DFT results

Compound & Symmetry & System & Theory & Remark & Result & experiment \\
\hline
RuReTi$_2$ & Fm$\bar{3}$m & (110) facet, d$_{slab}$ = 8.8 Å & DFT-PBE & - & average distance from each atom to its closest neighbor 2.626 Å; slab thickness between the outermost nuclei 6.467 Å; smallest interatomic separation 2.610 Å & - \\
RbMo3Te3 & P63/m & (0001) surface, 11.4 Å film & DFT-PBEsol & - & specific surface energy 0.80 J m-2 & - \\
V$_3$Ti$_5$Si$_8$ & Cmmm & Vac$_{Si}$ (q = 0) center (next to 4 Si, 6 Ti and 2 V), 32-atom supercell & DFT-r2SCAN & - & mean density of states in a window of roughly ±0.4 eV centred on E$_F$ 0.694 states/eV per atom & - \\
NbTaAg$_2$O$_6$ & R3 & - & DFT-PBEsol & - & elastic constant C$_{33}$ 240.1 GPa; elastic constant C$_{44}$ 31.39 GPa; maximum zone-centre phonon frequency ω$_{max}$ of the modelled cell 882.0 cm-1; Poisson's ratio (Hill) 0.391; polycrystalline longitudinal sound velocity 5.276 km s⁻¹; v$_t$ (polycrystal) 2.236 km s⁻¹ & - \\
AlGaSc$_3$N$_5$ & I4mm & - & DFT-r2SCAN & - & lattice parameter a 3.111 Å; c 21.84 Å; density ρ 4.740 g/cc; average distance from each atom to its closest neighbor 2.127 Å; Al–neighbour distance averaged over the 6 closest atoms 2.159 Å & - \\
Co$_2$MoNb$_3$ & Fmm2 & - & PET-OMat-S (machine-learned potential) & - & G$_H$ 64.87 GPa; Young's modulus (Voigt–Reuss–Hill average) 176.0 GPa & - \\
ω-zirconium & - & (0001) facet, d$_{slab}$ = 11.4 Å & rVV10 & doubtful: it includes the strain energy of another functional's geometry & specific surface energy 2.23 J m-2 & Zr (α (hcp), P63/mmc): mean surface energy 1.9 J/m² \\
1T-titanium(IV) selenide & P$\bar{3}$m1 & La$_{Ti}$ center, site fraction 1/9 & SevenNet-l3i5 (machine-learned potential) & doubtful: it includes the strain energy of another functional's geometry & substitutional energy -0.14 eV & - \\
Si$_9$C & R3m & (11$\bar{2}$0) facet, d$_{slab}$ = 3.7 Å & DFT-PBEsol & - & calculated E$_g$^dir 0.705 eV & - \\
D011 nickel trialuminide & - & (010) facet, d$_{slab}$ = 7.4 Å & DFT-PBE & - & mean density of states in a window of roughly ±0.2 eV centred on E$_F$ 0.512 states/eV per atom & - \\
In$_2$Ag$_2$SeS$_3$ & C2 & - & SevenNet-0 (machine-learned potential) & - & volume per atom 26.2 Å3/atom & - \\
Ge$_5$Si$_3$ & P3m1 & Li$_{i}$ (q = 0) center, 32-atom supercell, Ge-rich conditions & DFT-r2SCAN & doubtful: it includes the strain energy of another functional's geometry & defect formation energy 0.25 eV & - \\
Ge$_3$Si & R3m & Sb$_{Ge}$ center (next to 4 Ge), site fraction 1/21 & DFT-PBEsol & - & substitutional energy 0.87 eV & - \\
Hf4Co7Ge6 & Im-3m & neutral Hf-on-Co antisite (6-fold site), 34-atom cell & DFT-PBEsol & - & mean density of states in a window of roughly ±0.4 eV centred on E$_F$ 0.509 states/eV per atom & - \\
Tl$_3$NSeS$_2$ & Cm & - & DFT-PBE & doubtful: the gap is so narrow that the bands may be inverted & CBM effective mass 0.55 mₑ & - \\
Sn$_8$PtPd & C222 & (100) facet, d$_{slab}$ = 9.6 Å & DFT-PBE & - & calculated band gap 0.00 eV & - \\
AlTaO4 & P2/c & (001) surface, 7.3 Å film & HSE06@PBE & - & VBM depth below vacuum 7.85 eV & - \\
MnPbCl$_2$I$_2$ & P2/m & 2D form, 2-layer & DFT (LDA) & - & VBM depth below vacuum 6.02 eV & - \\
manganese monoselenide & Fm$\bar{3}$m & (001) facet, d$_{slab}$ = 7.9 Å & DFT-PBEsol & not the ground state & mean density of states in a window of roughly ±0.2 eV centred on E$_F$ 0.406 states/eV per atom; spin polarisation near the Fermi level -12.93 %; largest local magnetic moment (spin contribution) 4.071 μ_B & - \\
GaInSb$_2$ & Cm & Sb$_{In}$ (q = 0) center, 36-atom supercell, elemental reference states & DFT-PBE & doubtful: it includes the strain energy of another functional's geometry & defect formation energy 0.45 eV & - \\
perovskite gadolinium scandium oxide & - & (001) facet, d$_{slab}$ = 5.4 Å & DFT-r2SCAN & doubtful: it includes the strain energy of another functional's geometry & specific surface energy 1.50 J m-2 & - \\
In$_2$ZnMg$_3$ & P$\bar{6}$2m & - & DFT-PBEsol & doubtful & mean density of states in a window of roughly ±0.4 eV centred on E$_F$ 0.408 states/eV per atom & - \\
ScInN2 & R-3m & (11-20) surface, 9.9 Å film & DFT-HSE06 & - & electron affinity 3.52 eV & - \\
cubic spinel cadmium indium oxide & - & - & MACE-MPA-0 (machine-learned potential) & - & G$_H$ 43.63 GPa; Young's modulus (Voigt–Reuss–Hill average) 117.3 GPa; elastic constant C$_{11}$ 162.1 GPa; elastic constant C$_{12}$ 107.0 GPa; elastic constant C$_{44}$ 59.42 GPa; Poisson's ratio (Hill) 0.344 & - \\